Relaxed structures from a DFT study of interstitial Ge at the 90° Shockley partial in Si (Fd-3m)

They can include metastable forms and reference structures, such as a clean host or a free molecule. Learned potentials proposed many of the starting structures, and made any amorphous part.

The defect in the dipole's cell (GeSi576, charge +1, net moment 1 μB), relaxed in r2SCAN:
577
Lattice="18.8602 -18.9094 0.0129 21.0645 18.9094 -0.0214 0 0 15.3992" pbc="T T T"
Si 19.652 -16.152 0.018
Si 21.838 -15.349 0.018
Si 21.744 -12.993 0.01
Si 17.3 -12.204 0.008
Si 23.928 -12.164 0.006
Si 17.264 -9.84 0.006
Si 19.489 -9.056 0.004
Si 19.514 -6.696 0.005
Si 8.262 -5.888 0.006
Si 15.069 -5.899 0.001
Si 21.741 -5.908 0.001
Si 34.827 -3.64 0.038
Si 15.164 -3.533 0.001
Si 21.834 -3.55 0.001
Si 3.691 -2.76 0.019
Si 17.437 -2.759 0.002
Si 17.731 -0.409 0.011
Si 24.365 -0.41 0.039
Si 36.743 -0.414 0.009
Si 1.108 0.397 0.034
Si 19.969 0.396 0.002
Si 26.646 0.355 0.038
Si 34.529 0.36 0.001
Si 20.253 2.745 0.007
Si 26.996 2.705 0.039
Si 7.344 2.789 0
Si 13.742 2.894 0.014
Si 22.503 3.542 0.011
Si 29.307 3.455 0.049
Si 15.95 3.605 0.004
Si 29.356 5.842 0.02
Si 16.015 5.94 0
Si 22.616 5.9 0.003
Si 31.611 6.641 -0.006
Si 18.226 6.708 -0.001
Si 24.861 6.674 0.011
Si 24.895 9.041 0.002
Si 18.252 9.052 -0.002
Si 13.851 9.822 0.003
Si 20.459 9.846 -0.005
Si 27.13 9.822 0.007
Si 13.834 12.156 0.009
Si 20.43 12.201 -0.006
Si 27.107 12.199 -0.003
Si 16.03 12.935 0.01
Si 22.638 12.991 -0.007
Si 22.549 15.349 -0.006
Si 18.122 16.132 0.004
Si 3.368 -0.4 0.083
Si 7.635 0.426 0.072
Si 13.343 0.612 0.263
Si 11.133 0.616 1.257
Si 31.398 0.409 1.556
Si 11.72 -3.429 1.804
Si 10.577 2.868 1.758
Si 16.338 -16.141 1.937
Si 18.537 -15.345 1.942
Si 18.427 -12.991 1.934
Si 25.03 -12.956 1.918
Si 13.957 -12.203 1.932
Si 20.633 -12.207 1.933
Si 20.589 -9.855 1.929
Si 13.921 -9.829 1.924
Si 27.191 -9.811 1.896
Si 22.794 -9.068 1.928
Si 29.41 -9.079 1.91
Si 9.434 -9.048 1.935
Si 16.154 -9.044 1.935
Si 29.402 -6.754 1.909
Si 16.174 -6.675 1.938
Si 22.803 -6.727 1.926
Si 9.438 -6.642 1.925
Si 25.013 -5.973 1.912
Si 31.588 -5.955 1.943
Si 18.418 -5.903 1.934
Si 11.689 -5.829 1.866
Si 25.045 -3.644 1.912
Si 31.569 -3.607 1.932
Si 4.842 -3.537 1.948
Si 18.513 -3.543 1.939
Si 27.248 -2.949 1.913
Si 20.761 -2.755 1.931
Si 33.73 -2.793 1.947
Si 14.055 -2.705 1.907
Si 20.997 -0.402 1.944
Si 23.245 0.398 1.93
Si 37.769 0.415 1.932
Si 23.594 2.742 1.938
Si 30.661 2.678 1.868
Si 4.084 2.761 1.934
Si 16.962 2.751 1.931
Si 19.187 3.544 1.932
Si 32.891 3.522 1.908
Si 6.234 3.61 1.903
Si 12.71 3.731 1.917
Si 19.296 5.898 1.924
Si 25.981 5.873 1.936
Si 32.797 5.891 1.912
Si 12.734 6.038 1.921
Si 14.948 6.74 1.923
Si 21.52 6.695 1.925
Si 8.348 6.774 1.855
Si 28.269 9.026 1.933
Si 14.956 9.068 1.925
Si 21.559 9.054 1.921
Si 17.159 9.835 1.925
Si 23.783 9.844 1.922
Si 17.134 12.174 1.928
Si 23.762 12.208 1.921
Si 19.321 12.987 1.92
Si 25.985 13.006 1.921
Si 19.236 15.338 1.92
Si 21.419 16.143 1.919
Si 21.125 18.505 1.934
Si 7.064 -2.708 1.955
Si 27.516 -0.648 1.985
Si 14.523 -0.376 2.007
Si 33.549 -0.429 1.965
Si 4.492 0.415 2.005
Si 16.74 0.397 1.96
Si 25.884 3.5 1.954
Si 28.247 6.625 1.951
Si 6.802 -0.34 2.109
Si 29.725 -0.564 2.747
Si 11.231 -0.344 3.463
Si 9.47 3.687 3.693
Si 26.088 -9.078 3.832
Si 12.783 -9.034 3.843
Si 26.08 -6.754 3.843
Si 12.793 -6.635 3.823
Si 28.299 -6.055 3.845
Si 28.263 -3.751 3.846
Si 24.053 -2.782 3.849
Si 30.373 -2.814 3.838
Si 10.661 -2.652 3.752
Si 26.501 0.313 3.85
Si 27.022 2.638 3.85
Si 13.681 2.782 3.822
Si 34.064 2.767 3.849
Si 15.897 3.549 3.849
Si 36.275 3.571 3.848
Si 29.396 5.734 3.845
Si 15.993 5.899 3.843
Si 22.622 5.907 3.849
Si 9.452 6.013 3.757
Si 31.626 6.63 3.841
Si 18.208 6.682 3.847
Si 24.868 6.689 3.847
Si 11.645 6.78 3.84
Si 18.244 9.03 3.843
Si 11.641 9.102 3.839
Si 24.911 9.063 3.844
Si 13.852 9.846 3.84
Si 20.449 9.836 3.844
Si 27.151 9.861 3.842
Si 13.836 12.182 3.84
Si 20.424 12.191 3.842
Si 27.15 12.253 3.841
Si 16.028 12.97 3.841
Si 22.629 12.985 3.843
Si 22.536 15.342 3.844
Si 18.137 16.147 3.844
Si 19.656 -16.146 3.873
Si 21.841 -15.344 3.871
Si 15.1 -12.98 3.861
Si 21.738 -12.995 3.861
Si 17.317 -12.197 3.864
Si 23.93 -12.199 3.855
Si 10.551 -9.875 3.856
Si 23.887 -9.858 3.851
Si 17.274 -9.837 3.858
Si 19.495 -9.059 3.857
Si 19.517 -6.701 3.856
Si 15.054 -5.873 3.862
Si 21.739 -5.914 3.854
Si 8.326 -5.807 3.86
Si 21.829 -3.56 3.855
Si 34.833 -3.593 3.853
Si 15.122 -3.497 3.87
Si 8.315 -3.391 3.853
Si 3.668 -2.764 3.864
Si 17.414 -2.748 3.868
Si 3.353 -0.403 3.878
Si 17.696 -0.397 3.93
Si 24.267 -0.427 3.853
Si 36.754 -0.397 3.867
Si 1.125 0.407 3.866
Si 13.427 0.424 3.901
Si 19.955 0.396 3.893
Si 34.544 0.438 3.856
Si 20.255 2.745 3.859
Si 7.297 2.894 3.857
Si 29.413 3.273 3.851
Si 22.502 3.545 3.855
Si 7.705 0.604 4.127
Si 29.708 -0.521 4.976
Si 9.909 0.608 5.125
Si 10.447 2.853 5.625
Si 11.709 -3.439 5.738
Si 27.501 -0.643 5.727
Si 33.543 -0.43 5.741
Si 25.891 3.501 5.75
Si 12.658 3.587 5.749
Si 28.249 6.621 5.741
Si 8.36 6.749 5.709
Si 16.336 -16.143 5.807
Si 18.537 -15.349 5.805
Si 18.429 -12.993 5.795
Si 25.026 -12.945 5.795
Si 13.955 -12.204 5.784
Si 20.634 -12.208 5.791
Si 20.589 -9.855 5.786
Si 13.92 -9.829 5.769
Si 27.197 -9.827 5.752
Si 9.433 -9.053 5.779
Si 22.794 -9.069 5.778
Si 29.405 -9.065 5.779
Si 16.155 -9.049 5.782
Si 9.435 -6.651 5.781
Si 16.179 -6.683 5.778
Si 22.803 -6.727 5.782
Si 29.398 -6.742 5.785
Si 25.012 -5.967 5.774
Si 18.422 -5.91 5.782
Si 31.583 -5.939 5.754
Si 11.682 -5.836 5.761
Si 18.522 -3.552 5.783
Si 25.046 -3.637 5.786
Si 31.56 -3.587 5.763
Si 4.826 -3.548 5.78
Si 27.254 -2.95 5.785
Si 20.769 -2.758 5.785
Si 33.728 -2.792 5.755
Si 7.034 -2.709 5.771
Si 14.014 -2.699 5.819
Si 21.038 -0.407 5.8
Si 4.322 0.406 5.837
Si 23.271 0.397 5.79
Si 37.797 0.416 5.793
Si 16.944 2.744 5.779
Si 23.601 2.743 5.769
Si 30.659 2.679 5.837
Si 4.083 2.771 5.788
Si 19.175 3.536 5.777
Si 32.89 3.521 5.787
Si 6.239 3.629 5.802
Si 12.703 5.934 5.751
Si 19.292 5.893 5.771
Si 25.983 5.873 5.759
Si 32.795 5.891 5.772
Si 14.916 6.697 5.76
Si 21.516 6.691 5.77
Si 14.939 9.038 5.753
Si 21.556 9.05 5.767
Si 28.269 9.022 5.75
Si 17.147 9.819 5.759
Si 23.78 9.839 5.766
Si 17.129 12.163 5.753
Si 23.756 12.202 5.766
Si 19.318 12.982 5.765
Si 25.975 12.999 5.761
Si 19.238 15.338 5.766
Si 21.424 16.144 5.773
Si 21.17 18.512 5.791
Si 6.531 -0.374 5.89
Si 14.255 -0.337 5.949
Si 16.573 0.404 5.853
Si 31.4 0.411 6.164
Si 9.817 -0.375 7.309
Si 10.41 -2.684 7.596
Si 9.468 3.677 7.584
Si 9.444 6 7.636
Si 19.653 -16.151 7.735
Si 21.839 -15.349 7.728
Si 15.078 -13 7.718
Si 21.744 -12.992 7.718
Si 17.299 -12.205 7.719
Si 23.928 -12.163 7.713
Si 10.551 -9.867 7.71
Si 17.263 -9.841 7.713
Si 23.901 -9.822 7.706
Si 12.787 -9.056 7.696
Si 19.489 -9.056 7.712
Si 26.108 -9.042 7.68
Si 12.814 -6.67 7.674
Si 19.514 -6.697 7.713
Si 26.126 -6.703 7.695
Si 8.262 -5.887 7.704
Si 15.069 -5.9 7.706
Si 21.741 -5.908 7.71
Si 28.342 -5.943 7.712
Si 21.835 -3.55 7.717
Si 28.395 -3.601 7.72
Si 34.826 -3.639 7.664
Si 8.188 -3.513 7.698
Si 15.164 -3.533 7.706
Si 3.69 -2.76 7.724
Si 17.436 -2.759 7.709
Si 24.065 -2.76 7.713
Si 17.73 -0.409 7.718
Si 24.362 -0.41 7.691
Si 36.743 -0.413 7.703
Si 19.969 0.395 7.71
Si 26.641 0.356 7.681
Si 34.527 0.36 7.701
Si 20.252 2.745 7.7
Si 26.999 2.705 7.668
Si 34.028 2.701 7.724
Si 7.345 2.79 7.701
Si 13.742 2.893 7.711
Si 29.318 3.445 7.673
Si 22.501 3.542 7.69
Si 36.239 3.545 7.715
Si 15.949 3.605 7.699
Si 29.358 5.838 7.675
Si 16.015 5.94 7.688
Si 22.616 5.9 7.692
Si 31.61 6.642 7.691
Si 11.647 6.744 7.673
Si 18.225 6.708 7.694
Si 24.861 6.674 7.682
Si 24.895 9.041 7.687
Si 11.643 9.068 7.677
Si 18.252 9.053 7.687
Si 13.85 9.826 7.667
Si 20.459 9.846 7.692
Si 27.13 9.824 7.675
Si 13.833 12.161 7.658
Si 20.43 12.201 7.692
Si 27.107 12.2 7.681
Si 16.029 12.936 7.668
Si 22.638 12.992 7.695
Si 22.548 15.35 7.699
Si 18.121 16.132 7.68
Si 30.611 -2.856 7.766
Si 3.367 -0.4 7.808
Si 1.107 0.397 7.782
Si 7.636 0.427 7.776
Si 13.345 0.611 7.963
Si 31.215 -0.624 8.238
Si 11.134 0.615 8.955
Si 33.314 -0.639 9.448
Si 11.719 -3.427 9.505
Si 10.579 2.866 9.457
Si 18.421 -12.997 9.644
Si 25.03 -12.96 9.622
Si 13.897 -12.263 9.638
Si 20.63 -12.202 9.639
Si 13.893 -9.869 9.628
Si 20.598 -9.846 9.633
Si 27.187 -9.822 9.601
Si 16.132 -9.068 9.639
Si 29.4 -9.096 9.617
Si 9.431 -9.043 9.633
Si 22.807 -9.043 9.632
Si 29.399 -6.775 9.624
Si 16.164 -6.692 9.642
Si 22.835 -6.693 9.631
Si 9.437 -6.639 9.625
Si 31.614 -6.088 9.634
Si 18.41 -5.912 9.639
Si 25.052 -5.907 9.621
Si 11.687 -5.826 9.567
Si 31.632 -3.791 9.64
Si 25.143 -3.556 9.629
Si 4.841 -3.545 9.648
Si 18.51 -3.548 9.645
Si 33.774 -2.927 9.612
Si 20.76 -2.754 9.64
Si 27.365 -2.781 9.64
Si 14.054 -2.702 9.608
Si 21.02 -0.401 9.642
Si 27.61 -0.433 9.645
Si 23.281 0.399 9.618
Si 23.59 2.748 9.613
Si 30.369 2.69 9.643
Si 4.088 2.758 9.639
Si 16.966 2.757 9.63
Si 32.729 3.379 9.625
Si 19.194 3.546 9.631
Si 25.867 3.519 9.596
Si 6.236 3.607 9.606
Si 12.712 3.728 9.615
Si 32.722 5.796 9.615
Si 19.298 5.902 9.622
Si 25.972 5.889 9.607
Si 12.736 6.034 9.618
Si 14.95 6.736 9.609
Si 21.524 6.692 9.622
Si 28.226 6.671 9.598
Si 8.345 6.765 9.558
Si 14.957 9.063 9.598
Si 21.559 9.052 9.619
Si 28.258 9.054 9.604
Si 17.159 9.835 9.611
Si 23.786 9.836 9.617
Si 17.128 12.173 9.605
Si 23.761 12.201 9.62
Si 19.314 12.985 9.615
Si 25.985 12.997 9.616
Si 19.218 15.336 9.613
Si 21.403 16.14 9.62
Si 16.318 -16.164 9.659
Si 18.522 -15.355 9.655
Si 7.062 -2.711 9.656
Si 14.526 -0.374 9.709
Si 4.499 0.412 9.718
Si 16.743 0.402 9.665
Si 29.815 0.386 9.714
Si 37.668 0.382 9.686
Si 21.063 18.495 9.662
Si 6.806 -0.343 9.813
Si 11.234 -0.343 11.161
Si 9.472 3.678 11.392
Si 12.774 -9.037 11.543
Si 26.104 -9.048 11.531
Si 26.12 -6.71 11.542
Si 12.791 -6.637 11.522
Si 28.333 -5.97 11.545
Si 28.396 -3.634 11.548
Si 30.609 -2.919 11.545
Si 10.66 -2.65 11.452
Si 24.083 -2.747 11.548
Si 33.937 2.639 11.543
Si 26.94 2.746 11.546
Si 13.685 2.783 11.522
Si 29.223 3.538 11.519
Si 36.178 3.489 11.544
Si 15.9 3.558 11.549
Si 15.992 5.911 11.542
Si 22.626 5.904 11.548
Si 29.325 5.895 11.54
Si 9.452 6.001 11.457
Si 31.598 6.63 11.54
Si 18.209 6.689 11.547
Si 24.873 6.682 11.546
Si 11.644 6.764 11.54
Si 18.238 9.04 11.543
Si 11.642 9.08 11.539
Si 24.911 9.057 11.543
Si 13.867 9.78 11.538
Si 20.448 9.834 11.544
Si 27.15 9.857 11.541
Si 13.863 12.09 11.538
Si 20.417 12.189 11.542
Si 27.149 12.248 11.54
Si 16.035 12.92 11.541
Si 22.625 12.977 11.543
Si 22.523 15.334 11.543
Si 18.123 16.138 11.543
Si 19.661 -16.15 11.571
Si 21.844 -15.341 11.57
Si 15.045 -13.046 11.56
Si 21.744 -12.989 11.56
Si 17.275 -12.233 11.564
Si 23.936 -12.186 11.554
Si 10.548 -9.874 11.556
Si 17.256 -9.865 11.558
Si 23.903 -9.838 11.551
Si 19.484 -9.068 11.556
Si 19.519 -6.707 11.556
Si 15.05 -5.875 11.562
Si 21.745 -5.904 11.553
Si 8.324 -5.807 11.559
Si 34.853 -3.658 11.554
Si 15.12 -3.497 11.569
Si 21.852 -3.548 11.555
Si 8.314 -3.393 11.553
Si 3.66 -2.775 11.564
Si 17.41 -2.745 11.567
Si 30.764 -0.596 11.551
Si 3.341 -0.414 11.577
Si 17.709 -0.394 11.63
Si 24.325 -0.395 11.552
Si 36.493 -0.439 11.567
Si 34.083 0.25 11.559
Si 1.107 0.398 11.565
Si 13.429 0.426 11.6
Si 19.976 0.397 11.593
Si 26.557 0.407 11.55
Si 20.266 2.748 11.559
Si 7.301 2.888 11.556
Si 22.518 3.542 11.554
Si 7.715 0.599 11.826
Si 9.914 0.606 12.827
Si 10.45 2.851 13.326
Si 27.192 -9.84 13.446
Si 11.708 -3.437 13.437
Si 29.805 0.347 13.397
Si 37.696 0.382 13.438
Ge 30.378 2.689 13.445
Si 8.357 6.74 13.405
Si 16.318 -16.166 13.478
Si 18.522 -15.359 13.488
Si 18.422 -13 13.485
Si 25.025 -12.95 13.491
Si 13.9 -12.257 13.478
Si 20.631 -12.205 13.484
Si 13.895 -9.866 13.464
Si 20.597 -9.847 13.481
Si 16.135 -9.071 13.477
Si 29.395 -9.083 13.47
Si 9.43 -9.049 13.48
Si 22.807 -9.046 13.473
Si 29.395 -6.766 13.469
Si 16.17 -6.698 13.474
Si 22.833 -6.695 13.476
Si 9.435 -6.648 13.48
Si 31.612 -6.084 13.463
Si 18.415 -5.916 13.476
Si 25.048 -5.905 13.464
Si 11.681 -5.834 13.459
Si 31.63 -3.787 13.456
Si 4.825 -3.557 13.479
Si 18.52 -3.555 13.475
Si 25.138 -3.555 13.469
Si 33.771 -2.923 13.493
Si 20.769 -2.756 13.475
Si 27.36 -2.789 13.46
Si 7.033 -2.713 13.469
Si 14.013 -2.696 13.517
Si 21.063 -0.406 13.501
Si 27.594 -0.441 13.463
Si 4.329 0.403 13.522
Si 16.576 0.409 13.549
Si 23.31 0.399 13.502
Si 23.599 2.749 13.491
Si 4.086 2.767 13.482
Si 16.948 2.751 13.48
Si 32.767 3.392 13.47
Si 19.183 3.539 13.477
Si 25.876 3.52 13.502
Si 6.24 3.625 13.498
Si 12.661 3.585 13.45
Si 32.727 5.803 13.467
Si 12.705 5.93 13.454
Si 19.293 5.897 13.472
Si 25.973 5.889 13.486
Si 14.918 6.693 13.472
Si 21.521 6.688 13.473
Si 28.228 6.665 13.489
Si 14.942 9.031 13.477
Si 21.556 9.047 13.469
Si 28.258 9.049 13.476
Si 17.147 9.818 13.473
Si 23.782 9.83 13.47
Si 17.125 12.162 13.476
Si 23.755 12.194 13.466
Si 19.313 12.981 13.469
Si 25.976 12.988 13.465
Si 19.222 15.335 13.472
Si 21.41 16.139 13.472
Si 21.108 18.501 13.462
Si 6.536 -0.378 13.583
Si 14.256 -0.334 13.647
Si 33.304 -0.638 13.664
Si 31.21 -0.633 14.883
Si 9.818 -0.376 15.01
Si 30.611 -2.867 15.337
Si 10.41 -2.685 15.295
Si 9.467 3.676 15.284
Si 9.444 6 15.334
Si 15.08 -12.998 15.401
Si 10.551 -9.867 15.404
Si 23.9 -9.823 15.4
Si 12.787 -9.055 15.39
Si 26.108 -9.043 15.37
Si 12.814 -6.67 15.368
Si 26.125 -6.705 15.381
Si 28.341 -5.945 15.385
Si 28.392 -3.604 15.381
Si 8.189 -3.514 15.397
Si 24.064 -2.76 15.391
Si 34.04 2.703 15.376
Si 36.246 3.547 15.381
Si 11.647 6.744 15.372
Si 11.643 9.067 15.374
